DFT results

According to LAK, D0c Pt3Al (geometry optimized at the r²SCAN level) (remark: the lattice has imaginary phonons at 295 K in one or more functionals) has a ρλ along the a axis at constant λ of 11.8 ×10⁻¹⁶ Ω m², a ρ₀λ product along c (constant mean free path approximation) of 15.3 ×10⁻¹⁶ Ω m² and a ρ·λ (constant-MFP model, with ρ taken as 3/Tr σ) of 12.8 ×10⁻¹⁶ Ω m².

According to DD-r2SCAN, N on the O site complexed with Ti on the Hf site in orthorhombic hafnium oxide (Pca21) (most stable configuration of each charge state) (remark: not checked against measurements) has a relaxation volume in charge state +1 with the Fermi level at the valence band maximum of -1.3 Å³, a relaxation volume at charge +1, Fermi level at the bottom of the conduction band of 0.5 Å³, a biaxial strain coefficient of the formation energy ((001) plane, tensile strain positive) in charge state +1, Fermi energy at the valence-band maximum of 75 meV/% and a strain derivative of the defect formation energy under uniaxial tension along [100], charge state +1, Fermi level at the VBM of 53 meV/%.

According to r2SCAN, amorphous Ru50Ta50 with one Ta atom replaced by Zr (unweighted average over sites) (remark: this method missed its lab check; a learned potential made the glass; only 2 sites gave a value; sites were chosen for an easy hop of the host's atom) has an activation energy of the vacancy hop relative to that of Ta itself (difference in barriers minus vacancy binding) of -0.62 eV.

At the LDA level, a rutile cell of 8 TiO2 formula units in which tin replaces 1 of the titanium atoms ((110) film at +2% biaxial strain, space group Cm, the ideal rutile cell's axes a ≤ b, single domain at 0 K and fixed strain) (remark: the same calculation in r2SCAN+rVV10 missed its lab check; the cell is polar, so this may be a frozen ferroelectric's response; undoped rutile TiO2 comes out much too soft) shows an avg. static dielectric constant κ of 216, a static out-of-plane permittivity of 86.9, an a-axis static dielectric constant of 143, a zero-frequency dielectric constant for E ∥ b of 143 and a static dielectric constant along c of 360.

At the transition-state theory on rev-vdW-DF2//r2SCAN+rVV10 level, MoCl5 adsorbed on a full inhibitor layer of benzaldehyde (bound by benzaldehyde → C7H5O* + ½ H2; 2.0 per nm²), less one molecule per cell, on bare W(110) slab (supercell area of 1.48 nm²) (remark: not checked against measurements; with estimated vibrations) shows an Arrhenius Ea for molecular desorption at 400 °C of 6.10 eV, a base-10 logarithm of the rate constant for desorption of the intact molecule in s⁻¹ at 250 °C of -40.1, a base-10 logarithm of the rate constant for desorption of the intact molecule in s⁻¹ at 400 °C of -27.0 and a base-10 logarithm of the rate constant for desorption of the intact molecule in s⁻¹ at 550 °C of -18.7.

According to transition-state theory on r2SCAN+rVV10, the reaction [C5H7O2]* + Ru(dmbd)(CO)3 → [C5H7O2]Ru(dmbd)(CO)2* + CO (Ru(dmbd)(CO)3 = tricarbonyl(2,3-dimethylbutadiene)ruthenium) at a full inhibitor layer of acetylacetone (enol) (bound by Hacac → C5H7O2* + ½ H2; 2.5 per nm²), less one molecule per cell, on bare Ru(0001) slab (1.57 nm² supercell, gas pressure 10 Pa) (remark: not checked against measurements; a spectator ligand has slipped on or left its metal; from a constrained structure, not a true saddle; other bonds change too; the product can fall back, so it assumes a further step that takes 1 s; the products lie above the transition state; the top may be a constrained point on the way into the layer; with estimated vibrations) has a log10 of the net turnover frequency in s⁻¹ at 150 °C, neglecting competing reactions of 2.4, a log10 of the net turnover frequency in s⁻¹ at 250 °C, neglecting competing reactions of 0.7 and a log10 of the net turnover frequency in s⁻¹ at 350 °C, neglecting competing reactions of -1.8.

At the RPBE level, diffusion of the pair of substitutional Cu and a vacancy on Ti sites in bulk rock-salt TiN (remark: not checked against measurements) shows an energy barrier for migration of 2.62 eV.

At the PBEsol level, off-center Cl on Zr's site in Zr4Al3 (P6/mmm) (the 2d Zr site) (remark: not checked against measurements) shows a formation energy relative to the most stable Cl site in the extreme Zr-rich limit, where a native defect has zero formation energy of 2.34 eV, a formation energy relative to the most stable Cl site in the extreme Al-rich limit, where a native defect has zero formation energy of 0.58 eV and a defect formation energy relative to the lowest-energy Cl site, with chemical potentials halfway between their extremes of 0.95 eV.

At the transition-state theory on r2SCAN+rVV10 level, the reaction O-H* + Hf(OiPr)4 → O-Hf(OiPr)3* + iPrOH (Hf(OiPr)4 = tetraisopropoxohafnium) on a-SiO2 with an OH site density of 4.1 sites/nm² (1.45 nm² supercell, gas pressure 10 Pa) (remark: this method missed its lab check on sticking probabilities; a lower path may exist; one patch of a glass that a learned potential made; the slab has a lower form) shows a log10 of the net turnover frequency in s⁻¹ at 150 °C, neglecting competing reactions of 4.1, a log10 of the net turnover frequency in s⁻¹ at 250 °C, neglecting competing reactions of 4.1, a log10 of the net turnover frequency in s⁻¹ at 350 °C, neglecting competing reactions of 4.0 and a log10 of the net turnover frequency in s⁻¹ at 450 °C, neglecting competing reactions of 3.7.

At the r2SCAN level, an O atom (bonded to 2 Ga and 1 Zn; 2.93 Å from the defect) at interstitial H (charge -1; as H on metal; nearest metals Ga at 1.6 Å, Ga at 2.5 Å, Ga at 2.8 Å, Ga at 3.0 Å and Ga at 3.3 Å) in amorphous Ga-Zn mixed oxide with a molar Ga-to-Zn ratio of 5:1 (remark: not checked against measurements; a learned potential made the glass; usually not the lowest form at this charge; without the cell's charged background, about 0.2 eV higher per unit of positive charge; with the core hole its sign may differ) shows an O 1s binding energy shift in the initial-state approximation, relative to the O mean in the pristine film of -0.83 eV and an initial-state chemical shift of the O 1s XPS binding energy from the same atom's defect-free value of 0.07 eV.

At the B2GP-PLYP-D3(BJ)//ωB97X-D3(BJ) level, gaseous Mo(SiH3)F5 (name: pentafluoro(silyl)molybdenum) (remark: not checked against measurements) shows a vertical IE of 10.58 eV, an adiabatic ionization energy (AIE) including structural rearrangement of the cation of 6.70 eV, an E(neutral) − E(anion) with both at the neutral equilibrium geometry of 2.75 eV, an AEA of 3.55 eV and a VDE (anion) of 4.17 eV.

At the binary-encounter-Bethe (BEB) theory on Hartree-Fock orbitals with an ωB97M-V threshold level, gaseous SiH2Cl2 (name: dichlorosilane (DCS)) (remark: not checked against measurements) shows a position of the maximum in the electron ionisation cross-section of 69 eV.